{"compound": "hydroxylated α-cristobalite SiO2(101) (single silanols, 4.9 OH/nm²)", "system": "C atom (in a molecule with no bond to the surface; bonded to H, O and C) of intact adsorbed MeCHO, 0.61 nm⁻² coverage", "method": "r2SCAN on r2SCAN+rVV10 geometries", "remark": "at best metastable, as a reacted form is lower", "Bader charge of C (ground state) [e]": 0.98}
{"compound": "a Ge dangling bond (backed by two Si and one Ge) near the interface of SiO2 on relaxed Si0.5Ge0.5(001)", "system": "0.9 Å into the Si0.5Ge0.5 from interface 1, total charge +1, reaction: Ge-H + H in a bond of the channel → bare Ge + H2", "method": "HSE06 + transition-state theory with a kT/h prefactor", "remark": "one path at one site in one model; this method missed its lab check", "log10 of the zero-point-corrected forward rate per second (at 125 °C)": 0.8, "log10 of the zero-point-corrected forward rate per second (at 400 °C)": 6.0, "log10 of the zero-point-corrected reverse rate per second (at 125 °C)": 9.1, "log10 of the zero-point-corrected reverse rate per second (at 400 °C)": 10.9}
{"compound": "hydroxylated anatase TiO2(001) (4.7 terminal OH per nm²) with adsorbed SiF4", "system": "non-dissociative adsorption, θ = 0.78 nm⁻²", "method": "HSE06-D3//r2SCAN+rVV10", "remark": "not checked against measurements; distant slab atoms move, so it may depend on the cell's size; the real surface's reconstruction is left out", "adsorption energy (negative if bound) [eV]": -1.02}
{"compound": "α-SnO", "system": "Rh_Sn", "method": "HSE06", "remark": "this method missed its lab check", "highest stable charge [e]": 0.00, "lowest stable charge [e]": -1}
{"compound": "amorphous In-Ga-Zn oxide (In:Ga:Zn = 1:3:2)", "system": "O atom (bonded to 1 In, 1 Ga and 1 Zn at 1.81 to 2.10 Å), defect-free, quenched sample 5", "method": "r2SCAN", "remark": "such values missed their lab check; a learned potential made the glass", "quadrupole coupling C_Q of ¹⁷O [MHz]": 4.39, "field-gradient asymmetry η": 0.51}
{"compound": "electron-induced dipolar dissociation of gaseous InCl2(NH2) into InCl2⁺ and NH2⁻", "method": "r2SCAN-D4//ωB97X-D3(BJ)", "remark": "not checked against measurements", "thermochemical threshold energy at 0 K [eV]": 10.39}
{"compound": "dissociative ionization of gaseous InCl2(AsH3) by electron impact to give InCl2 + AsH3⁺ + 2 e⁻", "method": "PBE0-D3(BJ)//ωB97X-D3(BJ)", "remark": "not checked against measurements", "thermochemical threshold energy at 0 K [eV]": 10.08}
{"compound": "gas-phase reaction Co(acac)3 → Co(acac)2 + acac", "system": "acac: acetylacetonato", "method": "ωB97M-V//PBE0-D3(BJ)", "remark": "not checked against measurements; the functionals disagree widely", "bond dissociation enthalpy at 298 K [kJ/mol]": 177.7, "Gibbs energy of reaction at 298 K and 1 bar [kJ/mol]": 101, "Gibbs energy of reaction at 500 K and 1 bar [kJ/mol]": 46, "Gibbs energy of reaction at 700 K and 1 bar [kJ/mol]": -8}
{"compound": "substitutional F at the O site in a-InGaZnO with In:Ga:Zn = 1:4:1", "system": "at an O site with original Ga–O bond lengths of 1.81, 1.93 and 1.94 Å, E_F at the CBM, referenced to ½F2 and ½O2", "method": "DD-PBE0", "remark": "a learned potential made the glass; not checked against measurements; one site in one model", "formation energy (charge +1) [eV]": 0.21}
{"compound": "TiO2 in its rutile form", "system": "(101) film, strain ratio ε/ε_coherent = 50% on SnO2, SG P1", "method": "DD-PBE0 on r2SCAN+rVV10 geometries", "remark": "not checked against measurements; its symmetry isn't settled", "computed band gap [eV]": 3.11}
{"compound": "indium at the Σ11 (332)[1-10] symmetric tilt boundary of body-centered cubic Mo", "system": "one segregated atom for every 0.93 nm² of boundary", "method": "RPBE", "remark": "only its sign in r2SCAN was checked against measurements", "Rice-Wang change in the work of separation per solute atom (negative if embrittling) (solute at its most stable site on either fracture surface) [eV]": -1.66}
{"compound": "amorphous In-Ga-Zn-O (In:Ga:Zn = 2:2:1)", "system": "O atom (bonded to 4 In; 3.54 Å from the defect) at interstitial H (charge +1; as a hydroxyl; nearest metals In at 2.3 Å, In at 2.6 Å, In at 2.7 Å, In at 2.7 Å and Ga at 3.0 Å)", "method": "HSE06 on r2SCAN geometries", "remark": "such values missed their lab check; a learned potential made the glass; includes a lasting rearrangement of the glass", "quadrupole coupling C_Q of ¹⁷O [MHz]": 1.67}